Crystal & Symmetry & Method & Magnetic anisotropy constant [MJ/m³] & Magnetic anisotropy energy [meV per magnetic atom] \\
\hline
tetragonal Fe$_{3}$Rh$_{4}$Ga & #123 & r2SCAN + SOC & -0.18 & -0.039 \\